Computed values

loss of the CH₃NC(CH₃)NCH₂ ligand from Ru(CH₃NC(CH₃)NCH₂)* to the Ru(10-11) surface, leaving Ru*
functional: harmonic transition-state theory on optB88-vdW//rev-vdW-DF2
remark: the same calculation in rev-vdW-DF2 missed its lab check on barriers; an earlier saddle may be higher
log10 of the forward rate coefficient in s⁻¹ at 200 °C: 7.4
log10 of the forward rate coefficient in s⁻¹ at 300 °C: 8.3
log10 of the forward rate coefficient in s⁻¹ at 400 °C: 8.9
log10 k_b (s⁻¹ per site, unit coverages) at 300 °C: 5.0

surface reaction CHCCHCHCC(ads) + O(ads) → CCCHCHCC(ads) + OH(ads) on Mo(111)
functional: harmonic transition-state theory on r2SCAN+rVV10//rev-vdW-DF2
remark: the same calculation in rev-vdW-DF2 missed its lab check on barriers
log10 of the forward rate constant in s⁻¹ at 200 °C, per site at unit coverages: 0.2
log10 of the forward rate constant in s⁻¹ at 300 °C, per site at unit coverages: 2.4
log10 of the forward rate constant in s⁻¹ at 400 °C, per site at unit coverages: 4.0
log10 k_b (s⁻¹ per site, unit coverages) at 300 °C: 5.2

the reaction CN* → C* + N* on Si-terminated hexagonal MoSi2(10-11)
functional: harmonic transition-state theory on rev-vdW-DF2
remark: this method missed its lab check on barriers; the surface itself rearranges; a much lower path may exist
log10 of the forward rate coefficient in s⁻¹ at 200 °C: -8.2
log10 of the forward rate coefficient in s⁻¹ at 300 °C: -4.6
log10 of the forward rate coefficient in s⁻¹ at 400 °C: -2.0

the reaction TiI2* → TiI* + I* on N/Ti-terminated TiN(100)
functional: harmonic transition-state theory on rev-vdW-DF2
remark: this method missed its lab check on barriers; the saddle has no imaginary mode on a rigid slab
log10 of the forward rate coefficient in s⁻¹ at 200 °C: -1.6
log10 of the forward rate coefficient in s⁻¹ at 300 °C: 0.8
log10 of the forward rate coefficient in s⁻¹ at 400 °C: 2.5
log10 k_b (s⁻¹ per site, unit coverages) at 300 °C: 10.7

surface reaction CCN_ads → C2_ads + N_ads on single-crystal Rh(211)
functional: harmonic transition-state theory on rev-vdW-DF2
remark: this method missed its lab check on barriers
log10 of the forward rate coefficient in s⁻¹ at 200 °C: -3.1
log10 of the forward rate coefficient in s⁻¹ at 300 °C: -0.3
log10 of the forward rate coefficient in s⁻¹ at 400 °C: 1.6
log10 k_b (s⁻¹ per site, unit coverages) at 300 °C: -5.4

the reaction SiHF3* → SiF3* + H* on Si-terminated C54-TiSi2(111)
functional: harmonic transition-state theory on rev-vdW-DF2
remark: this method missed its lab check on barriers; a pose with a barely broken bond is lower; DFT didn't follow the whole path
log10 of the forward rate coefficient in s⁻¹ at 200 °C: 9.1
log10 of the forward rate coefficient in s⁻¹ at 300 °C: 9.4
log10 of the forward rate coefficient in s⁻¹ at 400 °C: 9.6